DFT results

The 1/2⟨111⟩ dislocation of edge character in cubic Ta in #229 (b = 1/2⟨111⟩, line direction ⟨112⟩, slip plane (110), periodic dislocation dipole, core separation 25 Å) was studied in r2SCAN on PBEsol geometries (remark: not checked against measurements), where its total dislocation energy per unit length, core plus elastic equals 1.119 eV/Å.
Within GGA-PBEsol, the perovskite phase of GdScO3 ((001) film at +3% biaxial strain, space group Cc, pseudocubic axes a ≤ b) (remark: the same calculation in PBEsol on the r2SCAN+rVV10 structure missed its lab check) is found to have an electronic dielectric constant along a of 4.70, an electronic dielectric constant ε∞ along b of 4.70 and an ε∞ (E ∥ c) of 4.68.
A Zn atom (bonded to 5 O; 2.77 Å from the defect) at an O vacancy holding one H (charge -1; as H on metal; the missing O was bonded to 3 In and 1 Ga; nearest metals Ga at 1.6 Å, In at 1.7 Å, In at 2.3 Å, In at 2.5 Å and Ga at 3.7 Å) in amorphous indium gallium zinc oxide with an atomic ratio of In:Ga:Zn = 3:2:1 was studied in r2SCAN meta-GGA (remark: such values missed their lab check; a learned potential made the glass; it may ionize in a larger cell; metals trap two of the electrons, and in HSE06 such forms are almost never as stable as charge +1), where its ⁶⁷Zn quadrupole coupling C_Q (eQV_zz/h) equals 19.3 MHz and its electric field gradient asymmetry parameter equals 0.80.
Within transition-state theory on rev-vdW-DF2//r2SCAN+rVV10 (no better than guessing on published processes), the initial uptake of MoOCl4 after the inhibitor bis(dimethylamino)dimethylsilane (100 Pa; a full layer wherever it stays) on clean (110) surface of molybdenum in comparison with amorphous SiO2 bearing 4.1 OH per square nanometer (precursor partial pressure 10 Pa) (remark: this method missed its lab check on sticking probabilities; first steps on ideal surfaces, not a film's selectivity; one patch of a glass that a learned potential made; the slab has a lower form; this approach missed its lab check on selectivity; uptake on Mo(110) is rough) is found to have a log10(R_Mo(110)/R_SiO2) for uptake at 250 °C of 10.2.